{"formula": "triclinic TlHIF7", "sg": "#2", "xc": "r2SCAN", "energy of formation [eV per atom]": -1.76}
{"formula": "tetragonal InPd5As", "sg": "#123", "xc": "r2SCAN", "energy of formation [eV per atom]": -0.53}
{"formula": "rhombohedral HgRb4Cl6", "sg": "#167", "xc": "r2SCAN+rVV10", "energy of formation [eV per atom]": -1.93}
{"formula": "tetragonal IrRh3Ca2As4", "sg": "#115", "xc": "r2SCAN", "energy of formation [eV per atom]": -0.79}
{"formula": "tetragonal Pd5MgS", "sg": "#123", "xc": "r2SCAN", "energy of formation [eV per atom]": -0.45}
{"formula": "WMo", "sg": "P4/nmm", "xc": "r2SCAN", "energy of formation [eV per atom]": 0.00}
{"formula": "monoclinic SnCl4·3H2O", "sg": "#14", "xc": "r2SCAN+rVV10", "energy of formation [eV per atom]": -1.16}
{"formula": "triclinic C10H8O4", "sg": "#2", "xc": "r2SCAN+rVV10", "energy of formation [eV per atom]": -0.38}
{"formula": "Ca5YGa6", "sg": "Immm", "xc": "r2SCAN", "energy of formation [eV per atom]": -0.51}
{"formula": "Ni2Ge", "sg": "P4/nmm", "xc": "r2SCAN", "energy of formation [eV per atom]": -0.24, "measured": "Ni2Ge (Pnma): formation enthalpy = -26.3 kcal/mol (298 K)"}
{"formula": "tetragonal CoMgY2C", "sg": "#123", "xc": "r2SCAN", "energy of formation [eV per atom]": -0.22}
{"formula": "monoclinic Au2MnF8", "sg": "#14", "xc": "r2SCAN+U", "energy of formation [eV per atom]": -1.71}
{"formula": "hexagonal Ir3Re", "sg": "#194", "xc": "r2SCAN", "energy of formation [eV per atom]": -0.14}
{"formula": "C4H14N16O2", "sg": "P-1", "xc": "r2SCAN+rVV10", "energy of formation [eV per atom]": -0.09}
{"formula": "monoclinic Pr2SbO5F", "sg": "#14", "xc": "r2SCAN", "energy of formation [eV per atom]": -3.06}
{"formula": "monoclinic Pu3FeTl2O12", "sg": "#12", "xc": "r2SCAN", "energy of formation [eV per atom]": -2.11}
{"formula": "MnRh5", "sg": "Cmmm", "xc": "r2SCAN", "energy of formation [eV per atom]": -0.14}
{"formula": "Ba2PdAg2", "sg": "C2/m", "xc": "r2SCAN", "energy of formation [eV per atom]": -0.38}
{"formula": "tetragonal Ga2RuTi2", "sg": "#127", "xc": "r2SCAN", "energy of formation [eV per atom]": -0.54}
{"formula": "trigonal NpCsBr6", "sg": "#163", "xc": "r2SCAN+U", "energy of formation [eV per atom]": -1.49}
{"formula": "Ba3Pt4Zn2In2", "sg": "P-3m1", "xc": "r2SCAN", "energy of formation [eV per atom]": -0.71}
{"formula": "tetragonal YPmNa2F8", "sg": "#119", "xc": "r2SCAN", "energy of formation [eV per atom]": -3.97}
{"formula": "C17H26N2O9", "sg": "P1", "xc": "r2SCAN+rVV10", "energy of formation [eV per atom]": -0.43}
{"formula": "rhombohedral AlAuCu2Sc4", "sg": "#166", "xc": "r2SCAN", "energy of formation [eV per atom]": -0.48}